DFT results

Co3La2Ni (R-3m, no. 166) | DFT-r2SCAN (remark: doubtful: it relaxed to a cell whose proportions differ from the given one's by over 8%) | formation energy -0.05 eV/atom
CaIn5Li (P4/mmm, no. 123) | DFT-r2SCAN | formation energy -0.31 eV/atom
AgCaLaMg (F-43m, no. 216) | PET-MAD-S 1.6 (machine-learned potential) | formation energy -0.17 eV/atom
Al6Ga3HfZr2 (Fmmm, no. 69) | DFT-PBEsol | formation energy -0.50 eV/atom
TaNbTe2 (P-62m) | DFT-HSE06 | formation energy -0.07 eV/atom
CHf2Rh6 (Fm-3m, no. 225) | DFT-r2SCAN | formation energy -0.77 eV/atom
BiCuO2 (P63/mmc, no. 194) | DFT-PBEsol | formation energy -0.87 eV/atom
BrGaO4Sb2 (P4/mmm, no. 123) | DFT (LDA) | formation energy -1.58 eV/atom